{"compound": "CoHg4Y5", "space_group": "P4/mmm", "system": "at 1 GPa", "method": "HSE06 hybrid DFT", "calculated band gap E_g [eV]": 0.0}
{"compound": "Zr2TiS6", "space_group": "P-31m", "method": "HSE06 hybrid DFT", "calculated band gap E_g [eV]": 1.3}
{"compound": "CoLaZn", "space_group": "P-62m", "system": "on the lattice of LaIrZn", "method": "DFT (PBEsol)", "calculated band gap E_g [eV]": 0.0}
{"compound": "GeSnSTe", "space_group": "P2/m", "method": "HSE06 hybrid DFT", "calculated band gap E_g [eV]": 0.0}
{"compound": "In2Te", "space_group": "P6_3/mmc", "method": "r2SCAN meta-GGA", "calculated band gap E_g [eV]": 0.0}
{"compound": "Ge6SiSn5", "space_group": "P3m1", "method": "HSE06 hybrid DFT", "calculated band gap E_g [eV]": 0.0}
{"compound": "CsSe3", "space_group": "P-1", "system": "+2.4% uniaxial strain along [001]", "method": "PBE0", "calculated band gap E_g [eV]": 2.5}
{"compound": "C2N2O2Se", "space_group": "Pnma", "system": "at 1 GPa", "method": "SCAN+rVV10", "calculated band gap E_g [eV]": 2.1}
{"compound": "Mg2S5Zn3", "space_group": "Imm2", "method": "HSE06 hybrid DFT", "calculated band gap E_g [eV]": 3.7}
{"compound": "Cu2Ni5V", "space_group": "I4/mmm", "method": "HSE06 hybrid DFT", "calculated band gap E_g [eV]": 0.0}
{"compound": "Al3Cu2IrZr3", "space_group": "P-62m", "system": "at 12 GPa", "method": "DFT (PBEsol)", "calculated band gap E_g [eV]": 0.0}
{"compound": "Hf2O8TiV", "space_group": "Imm2", "method": "SOGGA", "calculated band gap E_g [eV]": 0.0}
{"compound": "Br6CaPbRb2", "space_group": "Fm-3m", "system": "on the lattice of Cs2CaPbBr6", "method": "DFT (PBEsol)", "calculated band gap E_g [eV]": 3.6}
{"compound": "S8TiZr3", "space_group": "R-3m", "system": "at 2 GPa", "method": "r2SCAN meta-GGA", "calculated band gap E_g [eV]": 0.6}
{"compound": "SO2 (sulfur dioxide)", "space_group": "Aea2", "system": "at 2 GPa", "method": "evGW@r2SCAN", "calculated band gap E_g [eV]": 7.1}
{"compound": "HfSSe2TaTe", "space_group": "Pm", "system": "-1.2% biaxial strain in the (001) plane", "method": "MVS", "calculated band gap E_g [eV]": 0.0}
{"compound": "Ag2O (silver oxide)", "space_group": "R-3m", "system": "+2.4% biaxial strain in the (0001) plane", "experiment": "unstrained Ag2O (Pn-3m): band gap = 1.2 eV (approximate value)", "method": "DFT (PBEsol)", "calculated band gap E_g [eV]": 0.0}
{"compound": "Ba3CuFe2O8", "space_group": "Pmmm", "method": "WC", "calculated band gap E_g [eV]": 0.0}
{"compound": "Au2CdGeS4", "space_group": "Pmn2_1", "system": "+1.6% biaxial strain in the (100) plane, other dimensions held", "method": "HSE06 hybrid DFT", "calculated band gap E_g [eV]": 2.1}
{"compound": "L21 AlCo2Fe", "system": "+1.6% biaxial strain in the (110) plane", "method": "r2SCAN meta-GGA", "calculated band gap E_g [eV]": 0.0}
{"compound": "AsB2Sb", "space_group": "Aem2", "method": "HSE06 hybrid DFT", "calculated band gap E_g [eV]": 1.4}
{"compound": "Ba2HgIrN", "space_group": "P4/mmm", "method": "DFT-LDA", "calculated band gap E_g [eV]": 0.0}
{"compound": "RuSiZr", "space_group": "P-62m", "system": "+3.6% shear strain between [1-100] and [0001]", "experiment": "unstrained RuSiZr (Fe2P type, P-62m): band gap = 0 eV (a metal, no gap)", "method": "SCAN", "calculated band gap E_g [eV]": 0.0}
{"compound": "NbV5C3", "space_group": "P31m", "method": "r2SCAN+D3(BJ)+SOC", "calculated band gap E_g [eV]": 0.0}